DFT results

DFT (r2SCAN) gives Zr5Al3 [P63/mcm] a width of the photon-energy interval showing hyperbolic behaviour of 0.00 eV, a chroma √(a*² + b*²) of 10, a L* value of 82, an a* of -2, a CIE b* of 10 and a minimum principal-axis plasma energy ħω_p,min of 2.10 eV.

DFT (r2SCAN) gives Cu₂AlRhO₄ [C2/m] a computed bandgap energy of 1.34 eV.